Calculated properties

Compound; System; Method; Remark; Thermodynamic transition level ε(0/-2) relative to the 4H-SiC valence band maximum [eV]
a Si vacancy near the interface of nitrided SiO2 on the polar faces of 4H-SiC; 3.2 Å into the 4H-SiC from interface 1, the Si face, (0001), of 4H-SiC against nitrided SiO2, at a site bonded to 4 C; HISS; "one site in one model; the defect moves or rebonds away from this site; a broken-symmetry spin state; the same calculation in HSE06 missed its lab check"; 2.39